Calculated properties

According to mBEEF, Bi5As4Te in Immm (at 2 GPa) has a mean density of states in a window of roughly ±0.2 eV centred on E_F of 0.349 states/eV per atom.

At the HSE06 level, TiTaMoIr in F-43m shows a mean density of states in a window of roughly ±0.2 eV centred on E_F of 0.178 states/eV per atom, a mean carrier speed at the Fermi energy of 4.050 10⁵ m/s, a G_VRH of 130.9 GPa, a Young's modulus (Voigt–Reuss–Hill average) of 336.1 GPa, a stiffness matrix element C11 of 502.5 GPa and a stiffness matrix element C12 of 138.1 GPa.

At the SCAN level, BaRhIrSn2 intermetallic in #119 (ε_biax = +2.4% in the (100) plane) shows a mean density of states in a window of roughly ±0.2 eV centred on E_F of 0.345 states/eV per atom.

At the r²SCAN+rVV10 level, Al2CuGeO5 in P3m1 (remark: doubtful: the cells may be in different spin or electronic states, so their differences needn't come from the stated change) shows a mean density of states in a window of roughly ±0.2 eV centred on E_F of 0.391 states/eV per atom.